formula	symmetry	case	theory	mean G₀W₀ electron effective mass [m₀]
stannite Ag2CdGeSe4	I-42m	start: HSE06, carriers: electrons	G0W0 from HSE06, with spin-orbit coupling where it matters, averaged at 300 K, over all directions	0.12